{"formula": "Ca4P6O19", "sg": "No. 2", "case": "hydrogen interstitial", "xc": "r2SCAN with HSE06 band edges", "ε(1-/1+) − Ev [eV]": 4.28, "Ec − ε(1-/1+) [eV]": 3.15}